formula & symmetry & system & functional & remark & result \\
\hline
K2SnAs2S6 & P-3, No. 147 & - & HSE06, with r2SCAN's spin-orbit correction & - & computed band gap in the photodiode 1.93 eV \\
shandite Co3Sn2S2 & - & (0001) surface & r2SCAN meta-GGA & - & work function 4.93 eV \\
Cr3BO6 & Pnma & (211) surface & r2SCAN meta-GGA & - & surface energy 1.77 J/m² \\
CuAlSnS4 & Imma, No. 74 & - & r2SCAN meta-GGA & - & bulk modulus 87 GPa \\
Ba3ZnTa2O9 & P-3m1, No. 164 & - & r2SCAN+rVV10 & - & shear modulus 78 GPa; Young's modulus 201 GPa \\
Cu2GaBSe4 & I-4, No. 82 & - & HSE06 hybrid DFT & - & net magnetic moment 0.00 μB per atom \\
CrSb2S4Br & C2/m & - & HSE06 hybrid DFT & - & computed band gap 1.77 eV \\
Sc2BiO & P4/nmm, No. 129 & (001) surface & r2SCAN+rVV10 & - & surface energy 0.72 J/m² \\
Sm2Pd4Ga3 & C2/m, No. 12 & - & r2SCAN meta-GGA & 4f moments left out & net magnetic moment 0.00 μB per atom \\
KZrF5 & P21/c, No. 14 & - & PBE0 & - & computed least direct gap 9.11 eV; computed band gap with spin-orbit coupling 9.11 eV; density 3.17 g/cm³; energy above competing phases 14 meV/atom \\
NbMo5 & Cmmm & (131) surface & r2SCAN+rVV10 & - & work function 4.59 eV \\
TiV2N & P4/nmm, No. 129 & - & linear response in LDA & - & largest Stoner factor 0.81 \\